Calculated properties

* Tl2SnTe3 [C2/m], +2.4% biaxial strain in the (001) plane: rev-vdW-DF2 (remark: doubtful: the gap is so narrow that the bands may be crossed or inverted) calculated band gap 0.0 eV
* Hf2TiS3Se3, nanosheet: PET-OMat-S+D3(BJ) (machine-learned potential) (remark: without LO-TO splitting) top zone-centre optical mode 327 cm^-1
* Si2HfMo2N5 [R3m]: r²SCAN density of states within about 0.2 eV of the Fermi energy 0.312 states/eV per atom
* HfSiC2 [P6_3mc], -2.25% biaxial strain in the (0001) plane: GGA-PBEsol lattice parameter along the a axis 3.269 Å, lattice parameter c 10.93 Å, volumetric mass density 7.569 g/cm^3, mean NN distance 1.936 Å, smallest first-neighbour distance of carbon 1.860 Å, maximum distance from C to its first-shell neighbors 2.233 Å
* W4CoNi [R-3m]: PET-OMat-S (machine-learned potential) lowest optical-branch frequency at the BZ center (negative for an imaginary mode) -50.66 cm^-1
* alpha-Si3N4 [P31c], -1.5% uniaxial strain along [11-20], other dimensions held: GFN1-xTB (tight binding) (remark: doubtful) orientationally averaged effective hole mass (harmonic average) 2.468 m_0
* In5AlN6 [P3m1], +0.75% biaxial strain in the (0001) plane: PBEsol+D3 V/N 15 Å³ per atom
* In2AlBN4 [Pm]: SCAN (remark: doubtful: it includes the strain energy of another functional's geometry) ΔEf -0.5 eV atom⁻¹
* MnFePt6 [I4/mmm]: r²SCAN density of states within about 0.4 eV of the Fermi energy 0.735 states/eV per atom, largest on-site spin moment 4.059 μB
* TaNb2CN2 [C2/m]: GGA-PBE ΔEf -0.9 eV atom⁻¹
* MgCrPBr [Pmm2], +3% shear strain between [010] and [001]: LDA density of states within about 0.2 eV of the Fermi energy 0.373 states/eV per atom, mean Fermi speed 3.044 10⁵ m/s, spin polarization ratio near the Fermi energy 99.73 %, largest on-site spin moment 3.593 μB, strain energy 0.912 meV/atom, shear stress 0.416 GPa
* Ca2AlTaO6 [P4/mmm], on the lattice of Pb2AlTaO6: PBE0 calculated minimum direct band gap 4.342 eV